DFT results

compound; system; theory; quadrupolar coupling constant C_Q of ¹¹⁵In [MHz]; site spin magnetisation (Voronoi-cell integration) [electrons]
c-indium sesquioxide; copper on the indium site (CuIn), charge -1, spin 1/2, on the In site with 6 O at a mean 2.19 Å, about C2 symmetry, nucleus: In with 6 O at 2.13 to 2.23 Å, 3.72 Å from the atom with the most spin, mean of 2 alike; DD-PBE0 on HSE06 geometries; 112; 0.001